DFT results

## Al2CoRh (P4/mmm, no. 123), Mn_Rh defect, sublattice concentration 1/8
DFT (PBE) results
lattice constant a: 4.134 Å
lattice constant c: 2.939 Å
mean distance from the doped site to its 8 nearest neighbours: 2.480 Å
change in volume per atom: -0.795 %

## AgLiCl2 (R3m, no. 160)
DFT (PBEsol) results
lattice constant a: 4.003 Å
lattice constant c: 19.78 Å
density: 3.371 g/cm³
mean distance to the nearest neighbour: 2.407 Å
shortest distance between two atoms: 2.363 Å

## Al2ZnP2I2, 2D slab
DFT (PBE) results
lattice constant a: 7.786 Å
lattice constant b: 8.229 Å
mean distance to the nearest neighbour: 2.422 Å
height between the outermost atoms: 3.340 Å
mean distance from Al to its 2 nearest neighbours: 2.345 Å

## MoWSTe3 (Imm2, no. 44)
rev-vdW-DF2 results
lattice constant a: 3.442 Å
lattice constant b: 27.66 Å
lattice constant c: 5.955 Å
density: 8.138 g/cm³
mean distance to the nearest neighbour: 2.625 Å
mean distance from S to its 3 nearest neighbours: 2.444 Å